DFT results

Zr5Si3 (Fmmm), molybdenum-for-zirconium substitution (MoZr) (14-fold site), 1 in 20
functional: PET-MAD-S 1.6 (machine-learned potential)
substitution energy: 0.25 eV

Ag5Hg4P8Cl5 (C2/m), neutral Ag vacancy (3-fold site), 44-atom cell
functional: r2SCAN meta-GGA
maximum host-atom displacement Δr_max: 0.166 Å

W2SnTeS3Se2, two-dimensional crystal
functional: GGA-PBEsol
remark: doubtful
E_vac − EF: 4.79 eV

Sc5Co4Cu (P4/mmm)
functional: GGA-PBEsol
density of states within about 0.2 eV of the Fermi energy: 0.522 states/eV per atom

Zr2VSi2 (P4/mbm), neutral Zr vacancy, 30-atom cell, from the pure elements
functional: r2SCAN-L
remark: doubtful: it includes the strain energy of another functional's geometry
defect formation energy: 4.22 eV

HfW2TiO8 (Cmm2), neutral hydrogen interstitial (H_i), 24-atom cell
functional: r2SCAN meta-GGA
density of states within about 0.4 eV of the Fermi energy: 0.325 states/eV per atom

MgZn5S3Se3 (Cm), Al substituting for Zn (site 4 of 5), 1 in 15
functional: r2SCAN meta-GGA
lattice parameter a: 14.58 Å
cell length b: 3.974 Å
cell parameter along the c axis: 9.392 Å
average nearest-neighbor distance at the 4-coordinate dopant site: 2.412 Å
ΔV_atom/V_atom: 1.050 %

delta-Al3Ni2 (P-3m1), iron-for-aluminum substitution (FeAl) (11-fold site), 1 in 18
functional: r2SCAN meta-GGA
substitution energy: 1.74 eV